{"compound": "Al4 Co8 Sc3 Zr1", "space_group": "Pm-3m, no. 221", "method": "r2SCAN", "remark": "doubtful", "magnetic moment per atom [μ_B/atom]": 0.2}
{"compound": "Be1 S2 Zn1 (010)", "space_group": "Pmc21, no. 26", "system": "12.5 Å thick layer", "method": "r2SCAN", "ionization energy [eV]": 6.3}
{"compound": "RhPt2Al4", "space_group": "R-3m", "method": "optB88-vdW", "remark": "doubtful: it includes the strain energy of another functional's geometry", "E_f [eV/atom]": -1.0}
{"compound": "Sb2 Si1 Zr6", "space_group": "P-62m, no. 189", "method": "PBEsol", "compression modulus [GPa]": 126}
{"compound": "As1 Bi1 Sc4 Se2", "space_group": "P2/m, no. 10", "system": "sulfur replacing selenium (site 2 of 2), 1 in every 8 substituted", "method": "r2SCAN+SOC", "mean density of states in a window of roughly ±0.4 eV centred on EF [states/eV per atom]": 0.438}
{"compound": "Ca1 Zn1", "space_group": "Cmcm, no. 63", "system": "neutral calcium self-interstitial, Ca-rich environment, 24 atoms per supercell", "method": "SOGGA11", "remark": "doubtful: it includes the strain energy of another functional's geometry", "formation energy E_f [eV]": 2.9}
{"compound": "titanium trisulphide", "space_group": "P21/m, no. 11", "system": "gold replacing titanium, 1 in every 8 substituted", "method": "LDA", "remark": "doubtful", "net spin magnetic moment per cell [Bohr magnetons]": 0.499, "largest single-site spin moment (m_max) [Bohr magnetons]": 0.066}
{"compound": "Ag4 Bi3 Mg4 Sb1", "space_group": "I4mm, no. 107", "method": "HSE06", "mean density of states in a window of roughly ±0.4 eV centred on EF [states/eV per atom]": 0.152}